{"compound": "orthorhombic AlGaIrRu", "space_group": "Pmmm", "method": "r2SCAN", "energy of formation [eV per atom]": -0.7}
{"compound": "orthorhombic AlMoSc", "space_group": "Amm2", "method": "r2SCAN", "energy of formation [eV per atom]": -0.3}
{"compound": "tetragonal HgPbF4", "space_group": "I4/mcm", "method": "r2SCAN", "energy of formation [eV per atom]": -2.1}
{"compound": "cubic Al4Ni4La3", "space_group": "I-43m", "method": "r2SCAN", "energy of formation [eV per atom]": -0.5}
{"compound": "orthorhombic Ga2Pt5Y", "space_group": "Immm", "method": "r2SCAN", "energy of formation [eV per atom]": -0.8}
{"compound": "monoclinic CoMgBiO5", "space_group": "P2_1/c", "method": "r2SCAN+U", "energy of formation [eV per atom]": -1.5}
{"compound": "monoclinic Sr2Rb3SbO6", "space_group": "C2/m", "method": "r2SCAN", "energy of formation [eV per atom]": -2.1}
{"compound": "tetragonal InScLa6", "space_group": "P4/mmm", "method": "r2SCAN", "energy of formation [eV per atom]": -0.2}